Relaxed structures from a DFT study of atomic I adsorbed on Si-terminated NiSi2(111) precovered with 7.8 Cl per nm²

They can include metastable forms and reference structures, such as a clean host or a free molecule. Learned potentials proposed many of the starting structures, and made any amorphous part.

A slab (Cl9INi36Si72), relaxed in rev-vdW-DF2 with the first 54 atoms held:
118
Lattice="11.5344 0 0 -5.7672 9.9891 0 0 0 27.5" pbc="T T F"
Si 0 2.22 6
Si 3.845 2.22 6
Si 7.69 2.22 6
Si -1.922 5.55 6
Si 1.922 5.55 6
Si 5.767 5.55 6
Si -3.845 8.879 6
Si 0 8.879 6
Si 3.845 8.879 6
Ni 1.922 1.11 6.785
Ni 5.767 1.11 6.785
Ni 9.612 1.11 6.785
Ni 0 4.44 6.785
Ni 3.845 4.44 6.785
Ni 7.69 4.44 6.785
Ni -1.922 7.769 6.785
Ni 1.922 7.769 6.785
Ni 5.767 7.769 6.785
Si 0 0 7.57
Si 3.845 0 7.57
Si 7.69 0 7.57
Si -1.922 3.33 7.57
Si 1.922 3.33 7.57
Si 5.767 3.33 7.57
Si -3.845 6.659 7.57
Si 0 6.659 7.57
Si 3.845 6.659 7.57
Si 1.922 1.11 9.139
Si 5.767 1.11 9.139
Si 9.612 1.11 9.139
Si 0 4.44 9.139
Si 3.845 4.44 9.139
Si 7.69 4.44 9.139
Si -1.922 7.769 9.139
Si 1.922 7.769 9.139
Si 5.767 7.769 9.139
Ni 0 0 9.924
Ni 3.845 0 9.924
Ni 7.69 0 9.924
Ni -1.922 3.33 9.924
Ni 1.922 3.33 9.924
Ni 5.767 3.33 9.924
Ni -3.845 6.659 9.924
Ni 0 6.659 9.924
Ni 3.845 6.659 9.924
Si 0 2.22 10.709
Si 3.845 2.22 10.709
Si 7.69 2.22 10.709
Si -1.922 5.55 10.709
Si 1.922 5.55 10.709
Si 5.767 5.55 10.709
Si -3.845 8.879 10.709
Si 0 8.879 10.709
Si 3.845 8.879 10.709
Si -1.9 3.323 12.295
Si 1.946 3.313 12.3
Si 5.795 3.324 12.296
Si -3.82 6.645 12.278
Si 0.024 6.631 12.299
Si 3.871 6.633 12.302
Si -5.747 9.966 12.293
Si -1.892 9.965 12.292
Si 1.947 9.97 12.314
Ni 0.023 2.207 13.034
Ni 3.873 2.206 13.031
Ni -1.91 5.539 13.038
Ni 1.948 5.52 13.038
Ni 5.808 5.539 13.039
Ni 0.018 8.841 13.046
Ni 3.878 8.841 13.045
Ni -3.817 8.864 12.989
Ni 7.715 2.231 13.06
Si 1.948 1.083 13.819
Si 5.788 1.082 13.785
Si 9.64 1.082 13.784
Si 0.005 4.434 13.832
Si 3.89 4.433 13.823
Si 1.948 7.734 13.839
Si 7.719 4.443 13.922
Si -1.913 7.744 13.889
Si 5.814 7.745 13.884
Si -3.802 8.868 15.36
Si 7.732 2.134 15.523
Si 0.051 2.159 15.489
Si 3.877 2.158 15.487
Si -1.917 5.529 15.487
Si 1.964 5.483 15.522
Si 5.845 5.527 15.489
Si 0.015 8.784 15.525
Si 3.917 8.785 15.528
Ni 5.801 1.016 16.016
Ni 9.664 1.016 16.013
Ni 1.963 1.052 16.078
Ni 0.028 4.394 16.071
Ni 3.901 4.393 16.06
Ni 1.968 7.692 16.089
Ni 7.734 4.304 16.199
Ni -1.953 7.745 16.18
Ni 5.887 7.744 16.171
Si -1.807 3.185 16.926
Si 5.737 3.189 16.921
Si 1.965 9.91 16.914
Si 1.966 3.272 16.961
Si 0.012 6.606 17.003
Si 3.926 6.603 16.99
Si -5.721 9.961 16.989
Si -1.888 9.963 16.987
Si -3.806 7.338 17.586
Cl 7.735 5.298 18.256
Cl 7.737 0.002 18.98
Cl 4.17 0.211 19.019
Cl 11.265 0.184 19.02
Cl -1.748 3.078 18.996
Cl 5.66 3.109 18.992
Cl 1.986 3.273 19.031
Cl 3.974 6.577 19.064
I -0.004 6.586 19.472
Cl -3.817 8.003 19.558

A slab (Cl9INi36Si72), relaxed in rev-vdW-DF2 with the first 54 atoms held:
118
Lattice="11.5344 0 0 -5.7672 9.9891 0 0 0 27.5" pbc="T T F"
Si 0 2.22 6
Si 3.845 2.22 6
Si 7.69 2.22 6
Si -1.922 5.55 6
Si 1.922 5.55 6
Si 5.767 5.55 6
Si -3.845 8.879 6
Si 0 8.879 6
Si 3.845 8.879 6
Ni 1.922 1.11 6.785
Ni 5.767 1.11 6.785
Ni 9.612 1.11 6.785
Ni 0 4.44 6.785
Ni 3.845 4.44 6.785
Ni 7.69 4.44 6.785
Ni -1.922 7.769 6.785
Ni 1.922 7.769 6.785
Ni 5.767 7.769 6.785
Si 0 0 7.57
Si 3.845 0 7.57
Si 7.69 0 7.57
Si -1.922 3.33 7.57
Si 1.922 3.33 7.57
Si 5.767 3.33 7.57
Si -3.845 6.659 7.57
Si 0 6.659 7.57
Si 3.845 6.659 7.57
Si 1.922 1.11 9.139
Si 5.767 1.11 9.139
Si 9.612 1.11 9.139
Si 0 4.44 9.139
Si 3.845 4.44 9.139
Si 7.69 4.44 9.139
Si -1.922 7.769 9.139
Si 1.922 7.769 9.139
Si 5.767 7.769 9.139
Ni 0 0 9.924
Ni 3.845 0 9.924
Ni 7.69 0 9.924
Ni -1.922 3.33 9.924
Ni 1.922 3.33 9.924
Ni 5.767 3.33 9.924
Ni -3.845 6.659 9.924
Ni 0 6.659 9.924
Ni 3.845 6.659 9.924
Si 0 2.22 10.709
Si 3.845 2.22 10.709
Si 7.69 2.22 10.709
Si -1.922 5.55 10.709
Si 1.922 5.55 10.709
Si 5.767 5.55 10.709
Si -3.845 8.879 10.709
Si 0 8.879 10.709
Si 3.845 8.879 10.709
Si -1.899 3.316 12.28
Si 1.948 3.301 12.299
Si 5.792 3.302 12.301
Si -3.825 6.639 12.292
Si 0.03 6.639 12.291
Si 3.869 6.643 12.313
Si -5.743 9.981 12.295
Si -1.898 9.971 12.3
Si 1.949 9.984 12.297
Ni 0.015 2.208 13.035
Ni 3.871 2.187 13.039
Ni 7.728 2.209 13.04
Ni -1.896 5.539 12.988
Ni 1.941 5.513 13.043
Ni 5.8 5.512 13.043
Ni -3.82 8.866 13.036
Ni 0.028 8.867 13.036
Ni 3.87 8.892 13.06
Si 1.928 1.103 13.838
Si 5.811 1.103 13.837
Si 3.87 4.403 13.833
Si -1.896 7.746 13.832
Si 1.944 7.742 13.782
Si 5.796 7.742 13.785
Si 9.641 1.115 13.919
Si 0.009 4.416 13.879
Si 7.735 4.418 13.88
Si -1.881 5.542 15.356
Si 3.889 2.144 15.522
Si 0.008 2.199 15.486
Si 7.767 2.201 15.491
Si 1.94 5.454 15.521
Si 5.837 5.455 15.523
Si -3.791 8.817 15.492
Si 0.034 8.817 15.493
Si 3.89 8.798 15.524
Ni 1.961 7.674 16.012
Ni 5.819 7.675 16.015
Ni 1.95 1.062 16.079
Ni 5.828 1.062 16.079
Ni 3.889 4.354 16.078
Ni -1.878 7.712 16.1
Ni 9.658 0.983 16.194
Ni -0.031 4.416 16.163
Ni 7.809 4.418 16.165
Si 3.889 6.571 16.913
Si -5.656 9.846 16.929
Si 1.905 9.847 16.921
Si 1.929 3.279 16.993
Si 5.846 3.281 16.991
Si -3.803 6.628 16.992
Si 0.044 6.623 16.986
Si -1.881 9.936 16.989
Si -1.878 4.017 17.575
Cl 9.656 1.983 18.255
Cl 3.89 6.603 18.979
Cl 0.405 6.812 19.012
Cl 7.379 6.816 19.019
Cl 1.893 9.726 18.991
Cl 5.89 9.73 19
Cl 1.883 3.302 19.067
Cl 5.896 3.302 19.065
Cl -1.876 4.697 19.541
I -1.875 9.979 19.454

A slab (Cl9INi36Si72), relaxed in rev-vdW-DF2 with the first 54 atoms held:
118
Lattice="11.5344 0 0 -5.7672 9.9891 0 0 0 27.5" pbc="T T F"
Si 0 2.22 6
Si 3.845 2.22 6
Si 7.69 2.22 6
Si -1.922 5.55 6
Si 1.922 5.55 6
Si 5.767 5.55 6
Si -3.845 8.879 6
Si 0 8.879 6
Si 3.845 8.879 6
Ni 1.922 1.11 6.785
Ni 5.767 1.11 6.785
Ni 9.612 1.11 6.785
Ni 0 4.44 6.785
Ni 3.845 4.44 6.785
Ni 7.69 4.44 6.785
Ni -1.922 7.769 6.785
Ni 1.922 7.769 6.785
Ni 5.767 7.769 6.785
Si 0 0 7.57
Si 3.845 0 7.57
Si 7.69 0 7.57
Si -1.922 3.33 7.57
Si 1.922 3.33 7.57
Si 5.767 3.33 7.57
Si -3.845 6.659 7.57
Si 0 6.659 7.57
Si 3.845 6.659 7.57
Si 1.922 1.11 9.139
Si 5.767 1.11 9.139
Si 9.612 1.11 9.139
Si 0 4.44 9.139
Si 3.845 4.44 9.139
Si 7.69 4.44 9.139
Si -1.922 7.769 9.139
Si 1.922 7.769 9.139
Si 5.767 7.769 9.139
Ni 0 0 9.924
Ni 3.845 0 9.924
Ni 7.69 0 9.924
Ni -1.922 3.33 9.924
Ni 1.922 3.33 9.924
Ni 5.767 3.33 9.924
Ni -3.845 6.659 9.924
Ni 0 6.659 9.924
Ni 3.845 6.659 9.924
Si 0 2.22 10.709
Si 3.845 2.22 10.709
Si 7.69 2.22 10.709
Si -1.922 5.55 10.709
Si 1.922 5.55 10.709
Si 5.767 5.55 10.709
Si -3.845 8.879 10.709
Si 0 8.879 10.709
Si 3.845 8.879 10.709
Si -1.891 3.311 12.315
Si 1.959 3.301 12.298
Si 5.788 3.314 12.299
Si -3.82 6.649 12.299
Si 0.023 6.638 12.289
Si 3.873 6.643 12.3
Si -5.724 9.971 12.298
Si -1.888 9.969 12.276
Si 1.953 9.98 12.289
Ni 3.88 2.18 13.041
Ni 7.702 2.205 13.043
Ni -1.903 5.547 13.043
Ni 1.954 5.521 13.029
Ni 5.791 5.536 13.04
Ni -3.793 8.868 13.041
Ni 0.036 8.858 12.99
Ni 3.885 8.865 13.029
Ni 0.057 2.187 13.063
Si 9.633 1.097 13.801
Si 0.022 4.428 13.801
Si 3.877 4.395 13.819
Si 7.71 4.428 13.841
Si 1.952 7.752 13.803
Si 5.821 7.764 13.819
Si 1.975 1.079 13.925
Si 5.79 1.074 13.895
Si -1.881 7.767 13.895
Si 0.08 8.833 15.36
Si 3.886 2.146 15.493
Si -0.004 2.222 15.524
Si 7.674 2.198 15.519
Si 1.952 5.533 15.48
Si 5.788 5.537 15.528
Si -1.911 5.573 15.519
Si -3.76 8.881 15.493
Si 3.874 8.862 15.479
Ni 9.602 1.107 16.038
Ni -0.002 4.45 16.038
Ni 3.878 4.397 16.054
Ni 7.702 4.432 16.092
Ni 1.971 7.742 16.058
Ni 5.821 7.762 16.053
Ni 5.793 1.002 16.186
Ni 1.878 1.136 16.203
Ni -1.816 7.801 16.185
Si -1.915 3.326 16.945
Si 1.916 3.424 16.932
Si 3.884 6.637 16.949
Si 5.682 9.948 16.932
Si 5.778 3.275 16.987
Si 0.077 6.635 16.988
Si -3.792 6.677 16.987
Si 1.983 9.935 16.988
Si -1.257 9.605 17.611
Cl 2.732 0.642 18.251
Cl 1.933 3.549 19.003
Cl 0.238 6.355 19.028
Cl 3.958 6.595 19.015
Cl 2.305 9.936 19.028
Cl 5.582 9.87 19.003
Cl 5.708 3.278 19.061
Cl -3.829 6.737 19.061
I -1.91 3.323 19.408
Cl -0.739 9.307 19.608

A slab (Cl9Ni36Si72), relaxed in rev-vdW-DF2 with the first 54 atoms held:
117
Lattice="11.5344 0 0 -5.7672 9.9891 0 0 0 27.5" pbc="T T F"
Si 0 2.22 6
Si 3.845 2.22 6
Si 7.69 2.22 6
Si -1.922 5.55 6
Si 1.922 5.55 6
Si 5.767 5.55 6
Si -3.845 8.879 6
Si 0 8.879 6
Si 3.845 8.879 6
Ni 1.922 1.11 6.785
Ni 5.767 1.11 6.785
Ni 9.612 1.11 6.785
Ni 0 4.44 6.785
Ni 3.845 4.44 6.785
Ni 7.69 4.44 6.785
Ni -1.922 7.769 6.785
Ni 1.922 7.769 6.785
Ni 5.767 7.769 6.785
Si 0 0 7.57
Si 3.845 0 7.57
Si 7.69 0 7.57
Si -1.922 3.33 7.57
Si 1.922 3.33 7.57
Si 5.767 3.33 7.57
Si -3.845 6.659 7.57
Si 0 6.659 7.57
Si 3.845 6.659 7.57
Si 1.922 1.11 9.139
Si 5.767 1.11 9.139
Si 9.612 1.11 9.139
Si 0 4.44 9.139
Si 3.845 4.44 9.139
Si 7.69 4.44 9.139
Si -1.922 7.769 9.139
Si 1.922 7.769 9.139
Si 5.767 7.769 9.139
Ni 0 0 9.924
Ni 3.845 0 9.924
Ni 7.69 0 9.924
Ni -1.922 3.33 9.924
Ni 1.922 3.33 9.924
Ni 5.767 3.33 9.924
Ni -3.845 6.659 9.924
Ni 0 6.659 9.924
Ni 3.845 6.659 9.924
Si 0 2.22 10.709
Si 3.845 2.22 10.709
Si 7.69 2.22 10.709
Si -1.922 5.55 10.709
Si 1.922 5.55 10.709
Si 5.767 5.55 10.709
Si -3.845 8.879 10.709
Si 0 8.879 10.709
Si 3.845 8.879 10.709
Si -1.9 3.328 12.293
Si 1.948 3.317 12.294
Si 5.797 3.326 12.296
Si -3.82 6.648 12.276
Si 0.024 6.634 12.282
Si 3.873 6.637 12.296
Si -5.746 9.972 12.297
Si -1.891 9.967 12.289
Si 1.945 9.973 12.313
Ni 0.025 2.217 13.037
Ni 3.876 2.211 13.035
Ni -1.907 5.545 13.044
Ni 1.949 5.526 13.033
Ni 5.807 5.54 13.041
Ni 0.017 8.838 13.048
Ni 3.876 8.845 13.05
Ni -3.815 8.867 12.996
Ni 7.714 2.234 13.061
Si 1.948 1.089 13.823
Si 5.791 1.079 13.787
Si 9.642 1.088 13.784
Si 0.009 4.44 13.848
Si 3.885 4.44 13.826
Si 7.722 4.448 13.925
Si -1.914 7.747 13.903
Si 1.95 7.735 13.851
Si 5.813 7.749 13.887
Si -3.798 8.872 15.373
Si 7.729 2.137 15.529
Si 0.054 2.168 15.488
Si 3.879 2.163 15.493
Si -1.919 5.537 15.472
Si 1.964 5.489 15.476
Si 5.846 5.531 15.493
Si 0.009 8.783 15.493
Si 3.913 8.791 15.53
Ni 5.801 1.013 16.018
Ni 9.664 1.024 16.014
Ni 1.965 1.061 16.085
Ni 0.029 4.406 16.099
Ni 3.899 4.401 16.062
Ni 1.96 7.692 16.113
Ni 7.734 4.306 16.201
Ni -1.952 7.746 16.218
Ni 5.883 7.748 16.174
Si -1.808 3.191 16.93
Si 5.737 3.192 16.921
Si 1.962 9.916 16.917
Si 1.968 3.286 16.967
Si 0.02 6.606 16.958
Si 3.92 6.608 16.992
Si -5.725 9.97 16.988
Si -1.882 9.971 16.993
Si -3.822 7.328 17.587
Cl 7.728 5.292 18.262
Cl 4.186 0.186 19.029
Cl 11.268 0.196 19.02
Cl -1.716 3.111 19.003
Cl 5.644 3.106 18.991
Cl 1.964 3.337 19.04
Cl 1.974 9.978 18.986
Cl 3.931 6.597 19.069
Cl -3.82 8.001 19.556
